Simulation summary

Within DFT (PBEsol), HgCuAs [P4/nmm] (at 3 GPa) is found to have a near-Fermi-level density of states (DOS, window half-width ≈ 0.2 eV) of 0.313 states/eV per atom. Within DFT (PBEsol), SrCaTa2O6 [Imm2] (-2.4% biaxial strain in the (001) plane) is found to have a near-Fermi-level density of states (DOS, window half-width ≈ 0.2 eV) of 0.276 states/eV per atom, an E_strained − E_unstrained of 13.07 meV atom⁻¹ and an average in-plane stress (σxx + σyy)/2 (tensile > 0) of -6.875 GPa. CoPdNi [P3m1] was studied in DFT (PBEsol), where its near-Fermi-level density of states (DOS, window half-width ≈ 0.2 eV) equals 1.197 states/eV per atom, its mean Fermi velocity ⟨vF⟩ equals 3.066 10⁵ m/s, its spin polarization near the Fermi level equals -71.36 % and its maximum local spin moment equals 1.805 μB. Within DFT (PBE), TiPtSiGe [Pmc21] (ε_biax = +4.5% in the (001) plane, all other strains zero) is found to have a near-Fermi-level density of states (DOS, window half-width ≈ 0.2 eV) of 0.626 states/eV per atom, an E_strained − E_unstrained of 49.72 meV atom⁻¹ and an average in-plane stress (σxx + σyy)/2 (tensile > 0) of 9.989 GPa. Ti2Ga [P63/mmc] was studied in PW91, where its near-Fermi-level density of states (DOS, window half-width ≈ 0.2 eV) equals 1.230 states/eV per atom. Mo2NbGe6 [C222] was studied in DFT (PBE), where its near-Fermi-level density of states (DOS, window half-width ≈ 0.2 eV) equals 0.405 states/eV per atom. Within LDA (VWN), InPtZn [Imma] (+2.4% [001] uniaxial strain, lateral dimensions fixed) is found to have a near-Fermi-level density of states (DOS, window half-width ≈ 0.2 eV) of 0.335 states/eV per atom. Within BLYP, L1₁-ordered PtCu is found to have a near-Fermi-level density of states (DOS, window half-width ≈ 0.2 eV) of 0.454 states/eV per atom and a mean Fermi velocity ⟨vF⟩ of 7.081 10⁵ m/s. Within SCAN, ordered Sn0.3Si0.7 [I-4m2] (+1.5% [001] uniaxial strain) is found to have a near-Fermi-level density of states (DOS, window half-width ≈ 0.2 eV) of 0.119 states/eV per atom. Within r2SCAN meta-GGA, Pt2TaSi [Pmc21] (+0.75% [001] uniaxial strain) is found to have a near-Fermi-level density of states (DOS, window half-width ≈ 0.2 eV) of 0.449 states/eV per atom. L12 NbRu3 [Pm-3m] was studied in DFT (PBEsol), where its near-Fermi-level density of states (DOS, window half-width ≈ 0.2 eV) equals 1.102 states/eV per atom, its mean Fermi velocity ⟨vF⟩ equals 4.840 10⁵ m/s, its Hill shear modulus equals 148.0 GPa, its E_VRH equals 380.8 GPa, its c11 equals 435.9 GPa and its c12 equals 227.7 GPa. Within DFT (PBEsol), Fe2IrNi2 [R-3m] (remark: not the ground state) is found to have a near-Fermi-level density of states (DOS, window half-width ≈ 0.2 eV) of 1.141 states/eV per atom, a spin polarization near the Fermi level of -16.01 % and a maximum local spin moment of 2.319 μB. In2Ga2PSb3 [R3m] was studied in r2SCAN meta-GGA (remark: doubtful), where its near-Fermi-level density of states (DOS, window half-width ≈ 0.2 eV) equals 0.016 states/eV per atom. Hf2Rh3Pt3B2 [P4mm] was studied in DFT (PBE), where its near-Fermi-level density of states (DOS, window half-width ≈ 0.2 eV) equals 0.338 states/eV per atom. Within DFT (PBE), MnP-type platinum silicide is found to have a near-Fermi-level density of states (DOS, window half-width ≈ 0.2 eV) of 0.244 states/eV per atom, a Hill shear modulus of 67.84 GPa, an E_VRH of 180.1 GPa, a Poisson's ratio (Voigt–Reuss–Hill average) of 0.328, a longitudinal sound speed in the polycrystalline material of 4.684 km s⁻¹ and a S-wave velocity of the polycrystalline material of 2.372 km s⁻¹. WHfS2Te2 [P-6m2] ((0001) in-plane biaxial strain of -3%) was studied in vdW-DF-C09, where its near-Fermi-level density of states (DOS, window half-width ≈ 0.2 eV) equals 0.516 states/eV per atom.